First-principles data

rev-vdW-DF2 run on subsurface interstitial N under the Si-terminated hexagonal MoSi2(10-11) surface, the most weakly bound atom of an adsorbed layer of 5.6 N atoms/nm² (4 per cell), with the others left on the surface, most stable site 2.15 to 4.3 Å deep (remark: this method missed its lab check on pure metals; the layer reconstructs the surface, and other reconstructions may be lower; reference state: metastable, as a structure with another adatom moved lies lower) finished: energy relative to N on the surface = 2.28 eV
r2SCAN+rVV10 on rescaled rev-vdW-DF2 geometries run on subsurface interstitial N under the W(110) surface, the most weakly bound atom of an adsorbed layer of 10.5 N atoms/nm² (6 per cell), with the others left on the surface, most stable site up to 2.15 Å deep (remark: the same calculation in rev-vdW-DF2 missed its lab check on pure metals) finished: energy relative to N on the surface = 0.67 eV